Computed values

Within LDA, BaSrZr<sub>2</sub>O<sub>6</sub> (space group Amm2, orthorhombic) (starting from the monoclinic Cm structure) is found to have a calculated band gap of 3.14 eV. Within GFN1-xTB (tight binding), 2H-indium arsenide is found to have a c<sub>44</sub> of 11.39 GPa, a Poisson's ratio (Voigt–Reuss–Hill average) of 0.376, an empirically predicted hardness H<sub>V</sub> of 2.170 GPa, a polycrystalline longitudinal sound velocity of 3.587 km s⁻¹, a polycrystalline shear wave velocity of 1.601 km s⁻¹ and a Debye temperature Θ<sub>D</sub> from the average sound velocity of 176.9 K. Measurements on InAs (F-43m) find a Poisson's ratio of 0.3, a Knoop hardness of 380 kgf/mm² (25 g load, orientation-dependent), a longitudinal speed of sound of 4.28 km/s and a transverse speed of sound of 2.35 km/s. Measurements on InAs (sphalerite, F-43m) find a Debye temperature of 249 K (0 K). Within PBEsol, TlGaS<sub>2</sub> (thallium gallium disulfide) (space group I4/mcm, tetragonal) (remark: without LO-TO splitting) is found to have a highest optical phonon frequency at Γ of 370 1/cm. Within PBE, Y<sub>2</sub>TaNbO<sub>8</sub> (space group C222, orthorhombic) (under 6 GPa pressure) is found to have a maximum first-shell O–neighbour separation r<sub>max</sub> of 2.135 Å and a relative volume variation of -3.559 %. L1₀-ordered AuAg ((100) in-plane biaxial strain of -0.5%) was studied in PBE, where its electronic density of states near the Fermi level (within about 0.2 eV) equals 0.248 states/eV per atom, its Fermi velocity averaged over the Fermi surface equals 11.35 10⁵ m/s, its energy relative to the unstrained structure equals 0.549 meV per atom and its average in-plane normal stress (+ tensile, − compressive) equals -0.966 GPa. A freestanding sheet of WMoTe<sub>4</sub> was studied in revPBE, where its ionization energy equals 4.70 eV. Within CHGNet 0.3.0 (machine-learned potential), LiBiS<sub>2</sub> (space group P4/mmm, tetragonal) ((001) in-plane biaxial strain of +1.5%) is found to have an energy relative to the unstrained structure of 3.206 meV per atom and an average in-plane normal stress (+ tensile, − compressive) of 1.711 GPa. Na<sub>2</sub>CoNiO<sub>4</sub> (space group P-3m1, trigonal) was studied in PW91, where its magnetic moment equals 0.13 μB per atom.